DFT results

Within B2GP-PLYP-D3(BJ)//ωB97X-D3(BJ), the removal of NO from gaseous Ir(CO)2(NO) to leave Ir(CO)2 (remark: not checked against measurements) is found to have a bond cleavage energy at 0 K of 2.28 eV.

Within DFT (r2SCAN), a freestanding (111) thin film (t = 1.81 nm) of ruthenium aluminide (Pm-3m) (21 atomic planes thick, aluminum outermost on each side) (remark: not checked against measurements) is found to have a formation energy per atom relative to the bulk compound at 0 K (chemical potential of excess atoms taken from aluminum metal) of 0.183 eV atom⁻¹ and a 0 K surface excess energy per nominal area with a metallic Al reservoir for off-stoichiometric atoms of 1.99 J m⁻².

Within transition-state theory on r2SCAN on r2SCAN+rVV10 geometries, one Xe atom in amorphous silicon oxycarbide with 9% C and no H (modelled as Si42C10O64) (remark: not checked against measurements; the glass is a bond-switching model; may hold only below about 10^3 Pa; uncertain by an order of magnitude or more; a real film may be far more permeable; in some cells the top is approximate, as no saddle converged) is found to have a median log10 gas permeability over 5 cells (mol·m⁻¹·s⁻¹·Pa⁻¹, dilute limit, 25 °C) of -55.6.

Within dielectric-dependent range-separated hybrid r2SCAN, a single C atom adsorbed on a suspended 2H-WS2 monolayer is found to have a favoured charge state q for EF in the middle of the gap of 0.00 e, a largest stable q (signed) of 1 e and a stable charge state, min. of -1 e.

The etch step (*Ge)(*GeH)(*Si)Si(OH) + H2O(g) → (*Ge)(*Si)Si(OH)2 + *GeH2 (H2O breaking the Si-Ge dimer bond) on Si0.5Ge0.5(100), with OH on each dimer's Si and H on its Ge, on alternate sides of the row (at the Si that starts bonded to O at 1.66, Si at 2.36, Ge at 2.40 and Ge at 2.46 Å, whose 2.46 Å bond breaks, 1.22 nm² cell) was studied in r2SCAN+rVV10 (remark: not checked against measurements; one random arrangement of the alloy), where its adsorption energy E_ads before reaction (negative = exothermic) equals -0.67 eV, its E_rxn (product minus isolated reactants) equals -1.05 eV and its reaction energy at the most favourable site found (product relative to separated reactants) equals -1.10 eV.

Within HSE06 on r2SCAN geometries, Sb-substituted 4H-SiC (P63mc, 2.78% of C atoms replaced, dopant density 1.3×10²¹ cm⁻³) (periodic neutral impurity centers of 3m symmetry, hexagonal site with a first shell of 4 Si, pristine r2SCAN lattice vectors, non-SOC calculation) (remark: this method missed its lab check; another form is close in energy, and other methods may prefer it) is found to have an electron optical mass (pristine host, rigid-band model, same carrier concentration) of 0.433 m0 and a rigid-band unscreened plasma energy of the pristine host at equal electron density of 2.07 eV.

Within HSE06//r2SCAN+rVV10, initially clean anatase TiO2(101) after adsorption of 2.6 HCl/nm² (periodic surface cell, 1.16 nm² in area) is found to have an E_HOMO of the slab (vs. vacuum level) of -8.52 eV and an E_CBM − E_vac of the slab of -5.18 eV.

Sn at the Pb position in PZT 50/50 (R3m) (substitutional site 3a, coordination number 9 with O ligands, mean bond length at the site 2.77 Å) was studied in r2SCAN with HSE06 band edges (remark: such peaks were too low in GaN), where its emission maximum assuming radiative electron capture by a center of charge +2 equals 0.73 eV.

The In-Pd pair (In on Cu's site and Pd on Cu's site) in Cu (Fm-3m) (108-site supercell) was studied in PBEsol on rescaled r2SCAN geometries (remark: the same calculation in r2SCAN missed its lab check on indium's pairs in Cu and Ag), where its binding energy Eb in the most energetically favorable arrangement identified (positive values indicate attraction) equals 0.085 eV.

Within rev-vdW-DF2, the surface reaction SiH(CH3)2_ads → SiHCH3_ads + CH3_ads over Ru(0001) (remark: this method missed its lab check) is found to have an intrinsic activation energy of the surface step, from the adsorbed reactant of 0.38 eV.

Within DFT (r2SCAN), an In atom (bonded to 5 O at 2.07 to 2.24 Å) in low-density non-crystalline InGaZnO4 (mass density 5.24 g/cm³) (no defects, quench #6) (remark: such values missed their lab check, which had only other elements; a learned potential made the glass) is found to have an indium-115 quadrupolar coupling C_Q of 75 MHz and an EFG asymmetry parameter η of 0.65.

The reaction Si-H + HF → Si-F + H2 of one molecule with one Si-H bond in a-SiC:H (42 at.% H, Si40C44H60) (at one 1.48 Å bond picked as typical, with the attacked Si bonded to 1 H and 3 C, and the leaving H to 1 Si, at the transition state) was studied in r2SCAN+rVV10 (remark: the glass is a bond-switching model), where its imaginary vibrational frequency with the remaining glass atoms frozen equals 650 cm^-1, its distance between the attacked Si and the leaving H equals 1.74 Å, its separation between the Si under attack and the incoming molecule's F equals 2.15 Å, its interatomic distance between the reacting molecule's F and the migrating H equals 1.33 Å and its H(leaving)–H(transferred) distance equals 0.86 Å.

Within r2SCAN+rVV10 on rescaled rev-vdW-DF2 geometries, W_Si in TiSi2(111) (C54 phase, Si termination, depth 0.6 Å) (crystal axes a, b, c in order of increasing length) (remark: the same calculation in rev-vdW-DF2 missed its lab check on pure metals; the clean surface is partly reconstructed) is found to have a formation energy of substitutional W on the Si site (referenced to the elemental solids) of 2.80 eV and a segregation energy ΔE_seg referenced to a like site 4.4 Å beneath the surface (negative values favour this site) of 0.79 eV.

Ag at the Al position in wurtzite aluminum nitride (P6_3mc) was studied in r2SCAN with HSE06 band edges (remark: such peaks were too low in GaN), where its emission maximum assuming radiative electron capture by a center of charge -1 equals 2.24 eV.

Within DFT (PBEsol), Ar migration by the interstitial mechanism in HfZrO4 (Pc) (an ordered alloy, path: the lowest for long-range travel along one line, charge 0) (remark: depends on the cell's size; a rival form or path lies close; not checked against measurements) is found to have a ΔP_min, lowest principal value of the transition-state elastic dipole tensor less the orientational average of the ground-state one (P > 0 for expansion) of -13.3 eV, a middle eigenvalue of ΔP = P_saddle − ⟨P_ground state⟩, with ⟨ ⟩ the average over orientations (positive for lattice expansion) of 2.5 eV and a largest eigenvalue of ΔPij = Pij(saddle) − ⟨Pij(ground state)⟩ averaged over orientations (positive for lattice expansion) of 6.7 eV.

the combined attack of HF and H3O⁺ on a Si(GeH3)(OH)2-GeH3 cluster representing SiGe with Si–Ge bond rupture in aqueous medium (3 additional explicit water molecules, 1 M preassociated etchant, associative pathway) was studied in ωB97M-V/C-PCM//B3LYP-D4 (remark: this method missed its lab check; the change with temperature is unreliable; ωB97M-V's barriers for Ge and SiGe are far above those from measured etch rates), where its log10 of the reaction rate per bond in 1/s from the Eyring equation at 80 °C with the preassociated etchant complex at 1 M equals -2.7.

Within r2SCAN+rVV10, substitutional P on the Se site in freestanding InSe monolayer (remark: not checked against measurements) is found to have a formation energy when neutral (from black P and solid Se) of 2.01 eV.

Within r2SCAN+rVV10 with spin–orbit coupling, free-standing pentagonal PdS2 ML with O on one S site (remark: such values missed their lab check) is found to have an ε(-1/0) − Ev of 1.77 eV, an Ec − ε(-1/0) of -0.36 eV and an ε(0/-1) − E_vac of -3.97 eV.

Within ωB97M-V without VV10//ωB97X-D3(BJ), gaseous Pt(CO)2(OH2) (name: aquadicarbonylplatinum) (remark: not checked against measurements) is found to have an α_iso (static, electronic) of 11.5 Å³.

N at the S position adjacent to P at the S position in 2H-molybdenum disulfide (2H polytype, at the measured lattice, charge 0, atom: N with 3 Mo at 2.00 Å and 1 P at 2.02 Å, part of the defect) was studied in HSE06 ΔSCF on r2SCAN geometries (remark: such values missed their lab check), where its N 1s core-level shift with respect to N_S in the -1 charge state equals 2.28 eV.

the aqueous conversion of [Mn(C2H4O7P2)(H2O)4]²⁻ (octahedral, sextet, ligand bound by 2 phosphoryl O, protonated at alcohol O) to [Mn(C2H5O7P2)(OH)(H2O)2]²⁻ (trigonal bipyramidal, sextet, ligand bound by 2 phosphoryl O, protonated at alcohol O and phosphoryl O) (balanced by liquid water; ligand, in any protonation state: 1-hydroxyethane-1,1-diphosphonate) was studied in r2SCAN-D4/SMD//B3LYP-D4 with no outer waters (remark: not checked against measurements), where its change in standard Gibbs free energy at 25 °C equals 10.2 kJ mol⁻¹.

An In atom (bonded to 5 O; 3.89 Å from the defect) at an O vacancy holding one H (charge -1; as H on metal; the missing O was bonded to 1 Ga and 2 Zn; nearest metals In at 1.6 Å, In at 1.8 Å, Zn at 1.9 Å, Zn at 3.5 Å and In at 3.6 Å) in amorphous In-Ga-Zn oxide (In:Ga:Zn = 5:1:3) was studied in DFT (r2SCAN) (remark: such values missed their lab check, which had only other elements; a learned potential made the glass; it may ionize in a larger cell; metals trap two of the electrons, and in HSE06 such forms are almost never as stable as charge +1), where its indium-115 quadrupolar coupling C_Q equals -190 MHz and its EFG asymmetry parameter η equals 0.71.

surface-bound CNH on aluminum-terminated Al3Ta(110) was studied in rev-vdW-DF2, where its shortest C–Ta bond length between adsorbate and surface equals 2.10 Å, its shortest C–Al bond length between adsorbate and surface equals 2.10 Å, its shortest N–Al bond length between adsorbate and surface equals 1.92 Å, its r(C–N) within the adsorbate equals 1.35 Å and its r(N–H) within the adsorbate equals 1.02 Å.

the gas-phase reaction MoOCl4 + Si(OH)2(OSiH3)2 → Mo(OSi(OH)(OSiH3)2)(OH)Cl4 (second reactant: a molecular model of a geminal silanol; surface modeled: silica) was studied in ωB97M-V//ωB97X-D3(BJ) (ωB97X-V for some structures), where its Eckart tunnelling factor κ at 100 °C for the highest TS equals 2.7, its Eckart tunnelling factor κ at 200 °C for the highest TS equals 1.8, its Eckart tunnelling factor κ at 300 °C for the highest TS equals 1.5 and its Eckart tunnelling factor κ at 400 °C for the highest TS equals 1.3.

Au_5 cluster on uncovered β-Si3N4(0001) (most stable structure located, not reacted with the substrate) was studied in DFT (PBEsol) (remark: the same calculation in r2SCAN+rVV10 missed its lab check; the surface is metastable, as it has a lower form), where its −E_form per atom of the adsorbed cluster, relative to isolated adatoms (positive = stable) equals 0.68 eV, its dissociation energy for loss of one atom as an isolated adatom equals 0.69 eV, its per-atom energy with the bulk metal as zero equals 0.38 eV, its average energy per atom needed to remove all atoms of the cluster from the surface to vacuum as free atoms equals 3.36 eV and its dissociation energy into adsorbed 3-atom and 2-atom clusters equals 0.18 eV.

Within r2SCAN+rVV10, one adsorbed Ir atom at an A-type step (square microfacet) of Ir(111) with an alternating Ir–In step edge (remark: this method missed its lab check on barriers; the adatom is metastable, as it's lower once it enters or rearranges the surface; the added element's arrangement is assumed) is found to have an activation energy for adatom hopping on the upper terrace of 0.407 eV, an energy barrier for hops parallel to the step, at its lower edge of 1.242 eV, an Ea for step descent by hopping (initial state at the upper step edge) of 1.049 eV, an Ehrlich–Schwoebel barrier for hopping (step-descent saddle energy minus terrace saddle energy) of 0.538 eV, an interlayer diffusion barrier by the exchange (push-out) mechanism, from the upper step edge of 0.105 eV and an additional step-edge barrier for exchange descent, taken as descent saddle energy minus terrace saddle energy of -0.406 eV.

Within LDA on r2SCAN+rVV10 geometries, the 180° DW on (31-40) in wurtzite-type InN (IDB* model, kink interval 3½ cells, step mechanism: kink motion) (remark: not checked against measurements; one structure has almost no gap) is found to have a DW energy of 251.5 mJ/m² and a DW migration barrier (whole wall, one step) of 104.5 mJ/m².

Within DFT (r2SCAN), sub-stoichiometric tetragonal Hf0.75Zr0.25O2 (P42/nmc) with 1.56% uncompensated vacancies on O sites (0 GPa, Hf24Zr8O63 quasirandom supercell, single configuration) (remark: not checked against measurements) is found to have a direction-averaged optical permittivity of 4.99.

Within r2SCAN+rVV10//rev-vdW-DF2, the reaction Al(CH3)2Cl* → Al(CH3)Cl* + CH3* on Al/Rh-terminated RhAl(110) (remark: the same calculation in rev-vdW-DF2 missed its lab check) is found to have an intrinsic activation energy of the surface step, from the adsorbed reactant of 0.02 eV and an ETS relative to the gas-phase reactant of -1.84 eV.

CsCl-type LiHg (Pm-3m) (r2SCAN structure) was studied in r2SCAN + Boltzmann transport with a constant relaxation time (remark: this method missed its lab check on Hall coefficients for a constant mean free path), where its ordinary RH at 295 K (low-field limit, negative if electron-like) equals -0.902 ×10⁻¹⁰ m³/C.

Si–N bond cleavage in the silicon oxynitride cluster model Si(OSiH3)2(NH2)-NHSiH3 by F⁻ in aqueous solution (associative pathway, 3 additional explicit waters, etchant concentration 1 mol/L) was studied in ωB97M-V/C-PCM//B3LYP-D4 (remark: this method missed its lab check), where its Gibbs free energy of the third intermediate (adduct) relative to the separated reactants at 25 °C equals 26.0 kJ mol⁻¹, its ΔG for forming the fourth intermediate, an adduct, from the isolated reactants at 25 °C equals 50.6 kJ mol⁻¹, its free energy of intermediate 5 (adduct) at 25 °C with respect to the separated reactants equals 68.1 kJ mol⁻¹, its free-energy change at 25 °C on going from the separated reactants to the sixth transition state (cleavage of the Si-N bond) equals 66.9 kJ mol⁻¹ and its Gibbs energy ΔG of the post-reactive complex relative to the reactants at infinite separation (25 °C) equals 12.6 kJ mol⁻¹.

TiH(CH3)Cl2* + H* → Ti(CH3)Cl2* + H2* on Al-terminated Al3Ti(110) was studied in harmonic transition-state theory on optB88-vdW//rev-vdW-DF2 (remark: the same calculation in rev-vdW-DF2 missed its lab check on barriers; the saddle is only one stage's, and another may be higher; DFT didn't follow the whole path), where its log10 of the forward rate constant in s⁻¹ at 200 °C, per site at unit coverages equals 3.4, its log10 of the forward rate constant in s⁻¹ at 300 °C, per site at unit coverages equals 5.1, its log10 of the forward rate constant in s⁻¹ at 400 °C, per site at unit coverages equals 6.4 and its log₁₀(k_−1/s⁻¹), reverse step, per site with θ = 1 for each reacting adsorbate, T = 300 °C equals 6.6.